crystal, space group, method, remark, result
SrRu2Ge2, I4/mmm, r2SCAN meta-GGA, -, K0 83 GPa
Ni3Al2Si, P4/mmm, r2SCAN meta-GGA, -, modulus of elasticity in shear 76 GPa; E-modulus 202 GPa
BeAl2SnN4, Pmc21, r2SCAN meta-GGA, -, crystal density 4.61 g/cm^3; energy relative to the most stable decomposition products 49 meV/atom; E_coh per atom 5.20 eV per atom
Hf12C8As3, P6_3/mcm, r2SCAN meta-GGA, -, mean atomic volume 15 Å³/atom
Zr6CN5, C2/m, r2SCAN meta-GGA, -, net magnetization 0.0 μ_B/atom
Pr3SmPd2Sn2O14, C2/m, r2SCAN meta-GGA, 4f levels left out, calculated smallest direct gap 1.55 eV
KTa3InSb4, P6/mmm, r2SCAN meta-GGA, -, crystal density 7.32 g/cm^3; energy relative to the most stable decomposition products 93 meV/atom; E_coh per atom 4.34 eV per atom; D(EF) 0.23 per eV per atom
CoN, P4_2/mmc, r2SCAN meta-GGA, -, formation enthalpy 0.4 eV per atom